DFT results

Task: estimate the DFT (PBEsol) result for In<sub>6</sub>Ga (C2/m).
Answer: electronic density of states near the Fermi level (within about 0.4 eV) 0.464 states/eV per atom

Q: What does DFT (r2SCAN) give for CoPt<sub>3</sub>Cu<sub>3</sub> (R3m)?
A: The electronic density of states near the Fermi level (within about 0.2 eV) is 0.730 states/eV per atom, the spin polarisation in the vicinity of the Fermi level is -15.43 % and the maximum spin magnetic moment on a single atom is 2.035 μ_B.

Q: What does DFT (r2SCAN) give for a neutral Al vacancy defect (VAl) (4-fold site) in Y<sub>2</sub>AgZn<sub>4</sub>Al<sub>3</sub> (P-4m2) (cell size N<sub>atoms</sub> = 30)?
A: The electronic density of states near the Fermi level (within about 0.4 eV) is 0.420 states/eV per atom.

Task: estimate the DFT (r2SCAN) result for Ba3NiN2O (P4/mmm).
Answer: maximum spin magnetic moment on a single atom 1.080 μ_B

Q: What does DFT (PBEsol) give for an Y dopant on a La site (YLa) in Rb<sub>2</sub>AcLaSe<sub>4</sub> (P2/m) (substituted fraction x = 1/4)?
A: The substitution energy is 0.26 eV.

Q: What does hybrid DFT (HSE06) give for Cu3Ta2O8 (P-1) (remark: not the ground state)?
A: The crystallographic density D<sub>x</sub> is 7.451 g/cm3, the average nearest-neighbor distance is 1.911 Å, the cell parameter a is 5.208 Å, the unit-cell edge length b is 5.434 Å, the unit-cell parameter c is 6.067 Å and the average bond length from Ta to its 6 closest atoms is 2.005 Å.

Task: estimate the DFT (LDA) result for a Ta dopant on a Ca site (TaCa) in CaRh<sub>3</sub>Sn<sub>2</sub> (P6mm) (substituted fraction x = 1/6).
Answer: electronic density of states near the Fermi level (within about 0.4 eV) 0.501 states/eV per atom

Q: What does HISS give for Pt4Al3In3 (Cm) (remark: doubtful: it includes the strain energy of another functional's geometry)?
A: The alloy formation enthalpy from the P-3m1 parent compounds Pt<sub>2</sub>In<sub>3</sub> and Pt<sub>2</sub>Al<sub>3</sub> is 30.62 meV/atom.

Q: What does DFT (r2SCAN) give for a Zr dopant on a vanadium site (Zr<sub>V</sub>) in A15 V<sub>3</sub>Ir (substituted fraction x = 1/24)?
A: The substitution energy is 0.87 eV.

Q: What does r2SCAN+SOC give for the Ga<sub>2</sub>Sn<sub>2</sub>Bi (100) surface (P4/mbm) (4.3 Å thick)?
A: The electronic density of states near the Fermi level (within about 0.2 eV) is 0.494 states/eV per atom.

Task: estimate the hybrid DFT (HSE06) result for a Ga dopant on a Si site (GaSi) in WMn<sub>2</sub>Si (P4/mmm) (substituted fraction x = 1/8).
Answer: calculated gap between the highest occupied and lowest unoccupied levels 0.000 eV

Q: What does SOGGA give for a Zn dopant on a Mg site (ZnMg) in MgZr<sub>2</sub>In (P4/mmm) (substituted fraction x = 1/8) (remark: doubtful: it includes the strain energy of another functional's geometry)?
A: The substitution energy is -0.34 eV.

Q: What does SevenNet-0 (machine-learned potential) give for Ca<sub>5</sub>ZnO<sub>6</sub> (C2/m)?
A: The minimum optical phonon frequency ω<sub>min</sub> at the Γ point (imaginary modes negative) is 59.98 cm⁻¹.

Task: estimate the PBEsol+DMFT result for a two-dimensional structure of TaMnTe<sub>2</sub> (P2<sub>1</sub>/c) (1L).
Answer: calculated energy band gap 0.00 eV

Q: What does DFT (r2SCAN) give for a Pt dopant on a Co site (PtCo) in full-Heusler Co<sub>2</sub>FeSi (substituted fraction x = 1/16)?
A: The cell parameter a is 5.642 Å, the average distance from the dopant site to its 8 nearest neighbors is 2.525 Å and the volume change per atom is 2.295 %.

Q: What does DFT (PBEsol) give for a neutral Ti vacancy defect (VTi) in TiRu<sub>4</sub>Al<sub>3</sub> (I4/mmm) (cell size N<sub>atoms</sub> = 32)?
A: The electronic density of states near the Fermi level (within about 0.4 eV) is 0.843 states/eV per atom.